First-principles data

We ran r²SCAN on cubic SrGd2O4 (strontium gadolinium oxide) (Fd-3m) and found that its linear pressure coefficient of E_g is 26.6 meV/GPa, its calculated hydrostatic deformation potential of the gap (dE_g/dlnV) is -2.96 eV, its calculated rate of change of the minimum vertical gap with the natural logarithm of volume is -3.04 eV, its logarithmic volume derivative of the magnetic moment is 0.02 and its bulk modulus is 111 GPa.
We ran r2SCAN+U on tetragonal spinel Mn3O4 and found that its linear pressure coefficient of E_g is -16.2 meV/GPa, its calculated hydrostatic deformation potential of the gap (dE_g/dlnV) is 2.27 eV, its calculated rate of change of the minimum vertical gap with the natural logarithm of volume is 2.23 eV, its logarithmic volume derivative of the magnetic moment is 0.19 and its bulk modulus is 140 GPa. When it is measured, the bulk modulus is 137.4 GPa.
We ran r2SCAN+rVV10 on C4H5AgN4S2 (P-1) and found that its linear pressure coefficient of E_g is -97.4 meV/GPa, its calculated hydrostatic deformation potential of the gap (dE_g/dlnV) is 1.27 eV, its calculated rate of change of the minimum vertical gap with the natural logarithm of volume is 1.52 eV and its bulk modulus is 13.0 GPa.
When rhombohedral SrBiFeTiO6 (R3) is calculated with r2SCAN+U, the linear pressure coefficient of E_g is -5.1 meV/GPa, the calculated hydrostatic deformation potential of the gap (dE_g/dlnV) is 0.61 eV, the calculated rate of change of the minimum vertical gap with the natural logarithm of volume is 0.22 eV, the logarithmic volume derivative of the magnetic moment is 0.05 and the bulk modulus is 118 GPa.
When monoclinic K2Tc3S6 (potassium technetium sulfide) (C2/c) is calculated with r²SCAN, the linear pressure coefficient of E_g is -4.9 meV/GPa, the calculated hydrostatic deformation potential of the gap (dE_g/dlnV) is 0.19 eV, the calculated rate of change of the minimum vertical gap with the natural logarithm of volume is 0.19 eV and the bulk modulus is 38.2 GPa.
When Mg3Al2Si3O12 (Ia-3d) is calculated with r²SCAN, the linear pressure coefficient of E_g is 47.3 meV/GPa, the calculated hydrostatic deformation potential of the gap (dE_g/dlnV) is -8.33 eV, the calculated rate of change of the minimum vertical gap with the natural logarithm of volume is -9.37 eV and the bulk modulus is 176 GPa. Experiment gives it a bulk modulus of 171 GPa (pyrope, isothermal, XRD compression).
We ran r²SCAN on Y2MnScS6 (P21/c) and found that its linear pressure coefficient of E_g is -5.8 meV/GPa, its calculated hydrostatic deformation potential of the gap (dE_g/dlnV) is 0.46 eV, its logarithmic volume derivative of the magnetic moment is 0.36 and its bulk modulus is 79.1 GPa.
We ran r2SCAN+rVV10 on orthorhombic La3TiSe6 (lanthanum titanium selenide) (Cmc21) and found that its linear pressure coefficient of E_g is -1.3 meV/GPa, its calculated hydrostatic deformation potential of the gap (dE_g/dlnV) is 0.07 eV, its calculated rate of change of the minimum vertical gap with the natural logarithm of volume is 0.97 eV, its logarithmic volume derivative of the magnetic moment is 0.18 and its bulk modulus is 51.7 GPa.